Calculated properties

PtGaGe in F-43m, (110) surface, 4.2 Å film; optB86b-vdW (remark: doubtful: it includes the strain energy of another functional's geometry); surface energy 1.12 J/m2
calcium manganese fluoride (CaMnF$_{6}$) in C2/m, monoclinic; TM; magnetic moment 0.38 μB/atom
nickel palladium silicide (NiPdSi) in P$\bar{6}$2m, hexagonal; GGA-PBEsol (remark: doubtful: the cell and its end members may not have kept one structure); energy of mixing from Pd2Si and Ni2Si in the P-62m structure 109.7 meV/atom
Ca2Ag4Al5 in Fmmm, neutral Ca interstitial, 33-atom cell; GGA-PBEsol; density of states within about 0.4 eV of the Fermi level 0.349 states/eV per atom
vanadium sulfide (V$_{3}$S$_{4}$) in C2/m, monoclinic, (010)-oriented surface, 4.8 Å thick; r²SCAN (remark: not the ground state); mean distance to the nearest neighbour 2.272 Å; distance between the film's outermost nuclei 4.038 Å; shortest distance between two atoms 2.220 Å
barium magnesium lanthanum oxide (BaMgLa$_{2}$O$_{5}$) in Immm, orthorhombic, neutral O monovacancy (6-fold site), supercell size: 45 atoms; HSE; theoretical widest gap near the Fermi level 3.081 eV; net spin moment of the cell 0.000 μB; largest spin moment on one atom 0.000 μB
yttrium germanide (Y$_{5}$Ge$_{3}$) in P6$_{3}$/mcm, hexagonal, Li dopant on a Ge site, 8.33% Li doping; r²SCAN; density of states within about 0.4 eV of the Fermi level 0.633 states/eV per atom
NbPd$_{3}$Zn$_{2}$ intermetallic in P4/mmm, tetragonal, (110)-oriented surface, 4.0 Å thick; r²SCAN; surface energy 1.79 J/m2
ordered Hf$_{0.5}$Ti$_{0.5}$Se$_{1.5}$Te$_{0.5}$ in Pm, monoclinic; HISS (remark: doubtful); theoretical band gap 0.31 eV
rhombohedral BiFeO$_{3}$ in R3c, rhombohedral, Hf dopant on a Fe site, 1 of 6 replaced; r²SCAN; lattice constant a 5.646 Å; lattice constant c 13.96 Å; mean distance from the doped site to its 6 nearest neighbours 2.081 Å; change in volume per atom 3.207 %
Cd5Zn2Se7 in R3m; revTPSS (remark: doubtful: it includes the strain energy of another functional's geometry); formation energy -0.55 eV/atom
Cd4SSe2Te in I-42m, Br substituting for Se, 1 in 8; GGA-PBEsol; substitution energy 0.49 eV
cadmium cobalt oxide (Cd$_{3}$CoO$_{4}$) in Pm$\bar{3}$m, cubic; WC (remark: not the ground state); magnetic moment 0.38 μB/atom
A15 V$_{3}$Co; r2SCAN-L; density of states within about 0.4 eV of the Fermi level 1.023 states/eV per atom
Ca2MoO5 in C2, (100) surface, 12.9 Å film; HSEsol; ionization potential 6.35 eV
PNO in P3$_{2}$, trigonal, C dopant on a N site, 16.7% C doping; LDA; net spin moment of the cell 1 μB; largest spin moment on one atom 0.357 μB
Fe6SiGe in P4/mmm; GGA-PBEsol; density of states within about 0.4 eV of the Fermi level 0.914 states/eV per atom; spin polarisation near the Fermi level 8.20 %; largest spin moment on one atom 2.541 μB; magnetocrystalline anisotropy (positive for an easy axis) 0.001 meV/atom; magnetocrystalline anisotropy per volume (positive for an easy axis) 0.016 MJ/m³; orbital moment of the most magnetic element 0.029 μB
Ca$_{3}$Mg$_{2}$Ag intermetallic in P4/mmm, tetragonal, (110)-oriented surface, 5.2 Å thick; r²SCAN; work function 2.78 eV
CrRh$_{7}$ intermetallic in Fm$\bar{3}$m, cubic, neutral Cr monovacancy, supercell size: 32 atoms; r2SCAN+rVV10 (remark: doubtful); net spin moment of the cell 5.291 μB
ordered In$_{0.5}$Al$_{1.5}$BAs$_{3}$ in P1, triclinic; r²SCAN; lattice constant a 3.858 Å; lattice constant b 6.690 Å; lattice constant c 10.38 Å
NiAs-type TiS; HISS; density of states within about 0.4 eV of the Fermi level 0.355 states/eV per atom
Ag$_{3}$CuCo$_{2}$Sn$_{2}$ intermetallic in R$\bar{3}$m, rhombohedral, neutral Sn monovacancy, supercell size: 32 atoms; GGA-PBEsol (remark: doubtful); net spin moment of the cell 5.455 μB
Rb2TiCl4Br2 in I4/mmm, (101) surface, 11.7 Å film; HSE; ionization potential 7.23 eV
Y$_{5}$CuGa$_{4}$ intermetallic in P4/mmm, tetragonal, (101)-oriented surface, 10.2 Å thick; HISS; density of states within about 0.2 eV of the Fermi level 0.614 states/eV per atom